AsB4NP2 (space group Pm)
functional: r2SCAN meta-GGA
theoretical E_g: 0.42 eV

BaCuAs2 (space group Cmcm), -1.5% biaxial strain in the (001) plane, other dimensions held
functional: HSE06 hybrid DFT
theoretical E_g: 0.00 eV

famatinite Cu3S4Sb (space group I-42m), +1% [100] uniaxial strain
functional: r2SCAN meta-GGA
theoretical E_g: 0.00 eV
measured: unstrained Cu3S4Sb (famatinite, I-42m): band gap 0.74 eV (298 K)

barium metagermanate (space group R-3), (11-20) plane strained biaxially by +1%
functional: HISS
theoretical E_g: 5.92 eV

AlNi2Y2 (space group Immm)
functional: PBEsol+SOC
theoretical E_g: 0.00 eV

Cu2Ga2STe3 (space group C2)
functional: DD-r2SCANH
theoretical E_g: 1.33 eV

Na2InGaH4 (space group Amm2)
functional: QSGW
theoretical E_g: 2.35 eV

RhTa2W (space group Fm-3m)
functional: HSE06 hybrid DFT
theoretical E_g: 0.00 eV